{"compound": "bixbyite diindium trioxide", "system": "gold substituting for indium, charge +1, spin 1/2, on the In site with 6 O at a mean 2.18 Å, about Ci symmetry, nucleus: O with 3 In at 2.13 to 2.20 Å and 1 Au at 2.27 Å, 2.27 Å from the atom with the most spin, mean of 2 alike", "method": "DD-PBE0 on HSE06 geometries", "remark": "this charge is never the stable one", "a_iso(¹⁷O) [MHz]": -80.5, "¹⁷O dipolar hyperfine coupling T (A∥ = a_iso + 2T) [MHz]": -39.2, "oxygen-17 quadrupole coupling constant (QCC) [MHz]": -3.31, "spin-up minus spin-down electron count in the atom's Voronoi cell [electrons]": 0.242}
{"compound": "Al-site Mn in the Σ5 (210)/[001] symmetric tilt GB of RuAl with the CsCl structure", "system": "boundary loaded with 0.84 solute atoms per nm²", "method": "RPBE", "remark": "not checked against measurements", "segregation energy at the most favorable site relative to the corresponding bulk RuAl site, negative if segregating [eV]": -0.01}
{"compound": "amorphous In-Ga oxide (In:Ga = 1:5)", "system": "O atom (bonded to 3 Ga; 3.20 Å from the defect) at an O vacancy (charge +2; the missing O was bonded to 1 In and 2 Ga; nearest metals Ga at 2.2 Å, In at 2.3 Å, Ga at 2.7 Å, Ga at 2.9 Å and Ga at 3.3 Å)", "method": "DFT-r2SCAN", "remark": "not checked against measurements; a learned potential made the glass; without the cell's charged background, about 0.2 eV higher per unit of positive charge; with the core hole its sign may differ", "initial-state chemical shift of the O 1s binding energy from its mean in the defect-free film [eV]": 0.42, "initial-state oxygen 1s core-electron binding energy minus that of the same atom without the defect [eV]": 0.15}
{"compound": "the aqueous half-reaction [TiOF(OH)3]²⁻ + H⁺ + e⁻ ⇌ [TiF(OH)4]²⁻", "method": "r²SCAN-D4/SMD//B3LYP-D4 with 12 explicit outer waters", "remark": "the method's mean absolute error on like measurements is 0.30 V", "E⁰ vs. standard hydrogen electrode [V]": -1.13}
{"compound": "beta-Ga2O3", "space_group": "C2/m", "system": "Se on O's site, on the O site with 3 Ga neighbours at a mean 1.91 Å, net spin 0 μB at charge +4 and 1 μB at charge +3, in a metastable form at charge +4", "method": "DD-r²SCAN", "remark": "it has rearranged away from the named sites; a lower electronic state was found; one charge is never the lowest (negative U); an unsure charge correction; the host also self-traps holes; such values missed their lab check", "vertical valence-band-to-defect transition energy, initial charge +4 [eV]": 4.37}
{"compound": "wurtzite AlN", "space_group": "P63mc", "system": "Re on Al's site, net spin 5 μB at charge -1 and 4 μB at charge -2, in a metastable form at charge -2", "method": "DFT-HSE06", "offset ΔQ of the potential energy curve minima for charge states -1 and -2 [amu^½ Å]": 3.83, "max. atomic displacement, -1/-2 [Å]": 0.26}
{"compound": "Th diffusion along the Σ5 twist grain boundary on the (001) plane of fcc Ir", "method": "DFT-PBEsol", "remark": "the same calculation in r2SCAN missed its lab check", "segregation energy from the energetically most favorable site in bulk iridium (negative if exothermic) [eV]": -3.45}
{"compound": "bare Cu(111) surface", "system": "N atom (bonded to 2 C and Ti; N-C 1.45 Å, N-Ti 1.94 Å) of intact adsorbed Ti(NMe2)4, at a coverage of 0.67/nm²", "method": "r²SCAN on r²SCAN+rVV10 geometries", "remark": "the hole is probably overscreened in this small cell; a charge-transfer final state, so the main line may lie higher", "N Bader charge (core-hole state, incl. hole charge) [e]": -1.17, "extra electrons in the adsorbate's Bader volumes with the core hole relative to the ground state (overestimate of charge transfer)": 0.62}